DFT results

One CH4 molecule in As2Se3 in non-crystalline form (bottleneck of one cell, d(center–nearest atom) = 1.76 Å in the unperturbed host, guest–host d_min = 2.49 Å for H···As) was studied in r2SCAN+rVV10 (remark: not checked against measurements; a learned potential made the glass; one of the path's saddles is unconfirmed, so the barrier may be too low; a lower path may be missing), where its activation energy for permeation, from the gas phase to the top of the easiest path through the glass equals 1.08 eV, its percolation barrier for diffusion through the glass, measured from the deepest site equals 1.13 eV and its ZPVE contribution to the permeation energy barrier equals 0.07 eV.